Calculated properties

- cyclopentadiene adsorbed on Ir(100): rev-vdW-DF2 (remark: this method missed its lab check on binding energies) harmonic free energy of adsorption at 10 Pa (200 °C) -1.63 eV, harmonic free energy of adsorption at 10 Pa (300 °C) -1.34 eV, harmonic free energy of adsorption at 10 Pa (400 °C) -1.05 eV